Calculated properties

Within DFT-r2SCAN, GeSi3Sn4 [#156] (-1.5% biaxial strain in the (0001) plane) is found to have a calculated band gap of 0.33 eV.
C6H4F8N2O6 [P-1] (-0.8% biaxial strain in the (100) plane) was studied in evGW@r²SCAN, where its calculated band gap equals 10.34 eV.
Within PET-OMAD-S (machine-learned potential), GePb3S3Se [#160] (remark: without LO-TO splitting) is found to have a highest zone-center phonon frequency of 226 cm⁻¹.
AuBaSn3 [#107] (-1% biaxial strain in the (001) plane) was studied in DFT-PBEsol, where its calculated band gap equals 0.00 eV.
Within N12-SX, ZrPt6Ag [P4/mmm] (+2.4% biaxial strain in the (001) plane) is found to have a density of states within about 0.2 eV of the Fermi level of 0.646 states/eV per atom.
CrCu3 [#139] was studied in PET-OMat-S (machine-learned potential), where its bulk modulus equals 117 GPa.
In2O6PbSn [#148] was studied in DFT (LDA) (remark: doubtful), where its hole mass (harmonic mean over directions) equals 1.609 m_e.
Within DFT (LDA), rhenium hexachloride [#162] (+2% biaxial strain in the (0001) plane, other dimensions held) is found to have a calculated band gap of 0.00 eV.
Within PBE0, Hf4S3Se7Sn [#156] is found to have a calculated band gap of 1.68 eV.
Al3Co2Mo [#123] was studied in SCAN, where its volume equals 12.4 Å³ per atom.
H4PbTi [#166] was studied in PBEsol+DMFT, where its largest lasting moment of a d shell in the paramagnet equals 0.178 μB, its largest instantaneous moment of a d shell equals 1.608 μB and its mass enhancement of the quasiparticles equals 1.153.
Within SCAN, AsBInP [#31] is found to have a volume of 18.8 Å³ per atom.
Ba2Mg6Si2Sn [#8] was studied in SevenNet-l3i5 (machine-learned potential), where its formation energy equals -0.26 eV per atom.
Within EAM (force field), Co3Cu2Ni3 [#31] is found to have a volume of 11.3 Å³ per atom.
Within RS-DDH, Ba2LaO6Ta [#148] (+1.5% uniaxial strain along [1-100], other dimensions held) is found to have a calculated smallest direct gap of 5.608 eV.
Within DFT (LDA), YAlGeO5 [Pbam] is found to have a calculated band gap of 4.02 eV.